crystal; symmetry; case; method; result
Ni2Po2Br; R-3m; -; r²SCAN; cell volume per atom 22.8 Å³ per atom
ThPtAl; P-62m; -; GGA-PBEsol; resistivity of a square wire of width 8 nm at room temperature 51.0 uOhm cm
AlSnO(BO3); Pnma; -; r²SCAN+rVV10; cell volume per atom 11.2 Å³ per atom
NaBiO2; C2/c; -; r²SCAN+rVV10; ΔH_f -1.52 eV per atom
SrCuSi; P63/mmc; -; phonons alone in PBEsol, at 300 K; electronic mean free path ℓ at room temperature 6.3 nm
SiBr2Cl4; C2; -; HSE06; computed VBM–CBM gap 2.02 eV
CsSrCl3; Cmcm; -; r²SCAN+rVV10; "ρ 3.27 g/cm^3; formation energy with respect to competing phases 24 meV per atom; cohesive energy per atom 4.02 eV per atom"
NaBr3; R-3m; -; r²SCAN, of the electrons alone, at long wavelengths; "real part of the refractive index 1.916; refractive index anisotropy (Δn) 1.003"
Ti3OH; R3m; -; the learned potential PET-MAD, at its own relaxed structure and not DFT's; "equilibrium volume predicted by a machine-learned interatomic potential 10.94 Å³ per atom; MLIP formation energy (MLIP-relaxed structures) -1.259 eV per atom; energy relative to competing phases from a machine-learning potential at its own optimized geometries 121 meV per atom"
LiMgHg5; P4/mmm; wavelength: 250, thickness: 10; PBEsol, for the best-conducting or the mean polarisation; lowest plasmon energy ħω_p (highest-conductivity or averaged polarization) 8.49 eV
Tl2Se3; C2/c; -; r²SCAN+rVV10; "ρ 7.78 g/cm^3; formation energy with respect to competing phases 36 meV per atom; cohesive energy per atom 2.82 eV per atom"
perovskite SrHfS3; Pnma; -; r²SCAN; computed Kane energy E_P of the lowest direct interband transition 0.00 eV